Computed values

Crystal; Symmetry; Functional; Result
AuGaTe3; P-1; r²SCAN+rVV10; "modulus of elasticity in shear 11.6 GPa; elastic modulus 29.9 GPa; negative ratio of transverse to axial strain 0.29; ρ 7.19 g/cm3; bulk modulus 18.2 GPa; Ranganathan–Ostoja-Starzewski anisotropy index 8.0"
FrSO3F; P21/c; r²SCAN; "mean net atomic charge of Fr from Bader analysis 0.96 e; mean net atomic charge of S from Bader analysis 4.02 e; mean net atomic charge of O from Bader analysis -1.41 e; mean net atomic charge of F from Bader analysis -0.74 e"
BaPd6As2; P4/mmm; r²SCAN; "shortest Pd–As bond length 2.44 angstrom; shortest Pd–Pd bond length 2.77 angstrom; shortest Ba–As bond length 3.48 angstrom"
NbNi2Te3; P21/m; r²SCAN+rVV10; "σ_abs/V for a small spherical nanoparticle in water at λ = 400–700 nm 13 μm²/μm³; σ_abs/V for a small spherical nanoparticle in water at λ = 700–1350 nm 4.5 μm²/μm³"
LaY2Ir9; R-3m; r²SCAN; "number of electrons in occupied 5d states per Ir atom 7.9; band center ε_5d − E_F of occupied Ir states -3.06 eV"
Zn2GeAs4; Pnma; r²SCAN; atomic volume 21.7 Å3/atom
K2Ca4Si8O21; P-1; r²SCAN; "modulus of elasticity in shear 41.3 GPa; elastic modulus 104 GPa; negative ratio of transverse to axial strain 0.26; ρ 2.76 g/cm3; bulk modulus 71.2 GPa; Ranganathan–Ostoja-Starzewski anisotropy index 0.25"
Na3AmF6; P21/c; r²SCAN; "mean net atomic charge of Na from Bader analysis 0.91 e; mean net atomic charge of Am from Bader analysis 2.25 e; mean net atomic charge of F from Bader analysis -0.83 e"
La2Ni2In; Cmmm; r²SCAN; "color coordinate L* 80; color coordinate a* -2; CIE b* 5; chroma (C*_ab) 5"
Ni6Zn5Sn; Cmmm; r²SCAN; DOS at the Fermi level (SOC included) 0.39 per eV per atom
YZn2Ge2; Cmcm; r²SCAN; ρλ figure of merit along the worst transport axis 30.7 ×10⁻¹⁶ Ω m²
C2H8Br3CdN; P21/c; r²SCAN+rVV10; bulk modulus 15 GPa
EuCrAmSnO6; F-43m; r²SCAN+U; "number of electrons in occupied 5p states per Sn atom 0.8; band center ε_5p − E_F of occupied Sn states -6.17 eV; number of electrons in occupied 2p states per O atom 5.0; band center ε_2p − E_F of occupied O states -4.16 eV"
HfTiN2Br2; Pmm2; HSE06; calculated band-gap energy 2.06 eV
NiAu2AlO6; C2/c; r²SCAN+U; formation enthalpy -1.08 eV/atom
Y2Co2Ag; Cmmm; r²SCAN; "volume scaling exponent of the magnetic moment 1.09; bulk modulus 74.6 GPa"